At the DFT (r2SCAN) level, intragranular diffusion of Ag in bulk Ru (remark: this method missed its lab check) shows an activation energy including any defect formation of 4.79 eV.